Simulation summary

We ran r2SCAN on Sn12GdSr2RbO16 [P3, no. 143] and found that its cell volume per atom is 18.9 Å3/atom.